Task: estimate the PBEsol on rescaled r2SCAN geometries result for the C_i-H_i defect pair in copper (Fm-3m) (supercell size: 108 sites) (remark: not checked against measurements).
Answer: E_b of the most stable configuration found (E_b > 0 for attraction) 0.007 eV